Simulation summary

Calculations on W substituting for B in BN (boron nitride) in F-43m, #216 (neutral, 1 unpaired electron) with r2SCAN (remark: the force constants are rough) yield a W–N stretching force constant for the 2 nearest N neighbors of 29.8 eV/Å² and a W–N stretching force constant for the 3rd to 4th nearest N atoms of 24.6 eV/Å².